Calculated properties

DFT-PBEsol run on ZnSnSSe (space group Cm) finished: hole mass (harmonic mean over directions) = 0.474 m_e, shear modulus (Hill average) = 5.38 GPa, Young's modulus (Hill average) = 14.17 GPa, Poisson's ratio (Hill average) = 0.318, longitudinal speed of sound in a polycrystal = 2.067 km/s
DFT-PBEsol run on LaRh2Si2N (space group I4/mmm), (100) in-plane biaxial strain of +1.5% finished: volume = 15.8 Å³ per atom
DFT-r2SCAN run on ordered Ga0.5Al1.5PBi (space group R3m) finished: volume = 25.9 Å³ per atom
HSEsol run on HfRhNiCu (space group Pmmm) finished: volume = 13.5 Å³ per atom
DFT-r2SCAN run on BaAl2GaSi (space group I4mm) finished: density of states within about 0.2 eV of the Fermi level = 0.480 states/eV per atom
DFT-r2SCAN run on Rb2HOCl (space group P21/m) finished: volume = 24.2 Å³ per atom
DFT-r2SCAN run on orthorhombic nickel monosilicide (space group Pnma), (001) in-plane biaxial strain of +1.5% finished: longest distance from Si to its first shell of neighbours = 2.688 Å, strain normal to the (001) plane = -1.457 %
BEEF-vdW run on CaAl2Te4 (space group I422) finished: lowest optical phonon at the zone centre (negative if imaginary) = 43.19 cm⁻¹
M06-2X run on Ba3VSe5 (space group I4/mcm) finished: net magnetic moment = 0.11 μB per atom
DFT-HSE06 run on Fr2Ga2P2O (space group C2/m), cell parameters taken from Fr2Ga2As2O finished: computed band gap = 1.55 eV
optPBE-vdW run on ScZrN2 (space group P4/mmm), uniaxial [110] strain of -1% finished: volume = 11.8 Å³ per atom
rMS-RPBEl run on CaMg2Zn3 (space group P4/mmm) finished: volume = 20.1 Å³ per atom
DFT-HSE06 run on Hg2SiGePAs3 (space group P1) finished: computed smallest direct gap = 0.437 eV
DFT-r2SCAN run on ScIn2AlN4 (space group Cmmm) finished: mean electron effective mass = 0.18 electron masses
PET-OMat-S (machine-learned potential) run on WMoIrRh (space group Pmmm) (remark: without LO-TO splitting) finished: highest zone-center phonon frequency = 199 cm⁻¹
GLLB-SC run on Ge3SSeTe (space group Cm) (remark: doubtful) finished: hole mass (harmonic mean over directions) = 0.089 m_e
DFT-r2SCAN run on ordered Sr0.5Ca0.5AlSiO4F (space group C2), (010) in-plane biaxial strain of -2.25% (remark: without LO-TO splitting) finished: highest zone-center phonon frequency = 981 cm⁻¹
PET-MAD-S 1.6 (machine-learned potential) run on Sn2HfGeP4 (space group Cm) finished: formation energy = -0.07 eV per atom
vdW-DF3-opt2 run on HfAuCd2 (space group F-43m) finished: formation energy = -0.18 eV per atom
DFT-HSE06 run on Al2Si2S3O3 (space group P1) finished: highest zone-centre vibration of the computed cell = 878.5 cm⁻¹
DFT-HSE06 run on InGa4P3As2 (space group R3m), +1% uniaxial strain along [11-20] finished: mean transverse strain = -0.228 %
DFT-PBEsol run on HfNbGe2 (space group Imm2) finished: bulk modulus = 132 GPa
DFT (LDA) run on YScCu2Ga2 (space group P-3m1), at 6 GPa finished: volume = 16.0 Å³ per atom
SOGGA11 run on SrSnF6 (space group R-3) (remark: doubtful) finished: elastic constant C44 = 5.41 GPa